DFT results

vdW-DF3-opt2 gives Li2HfI6 (lithium hafnium iodide) (R-3) a lowest optical-branch frequency at the BZ center (negative for an imaginary mode) of 51.21 cm-1.

r2SCAN meta-GGA predicts that InCu2Sn4 (R-3m) has a lowest optical-branch frequency at the BZ center (negative for an imaginary mode) of 52.89 cm-1.

DFT (PBEsol) gives Ge4Mg2SSe3Te2 (Cm) (remark: doubtful) a unit-cell edge length a of 20.59 angstrom and an interaxial angle β in the conventional cell of 109.0 deg.

DFT (PBEsol) predicts that La2O2Sr2Te3 (C2/m) has a polycrystalline transverse sound velocity of 1.816 km s⁻¹ and a Debye temperature from elastic constants of 197.7 K.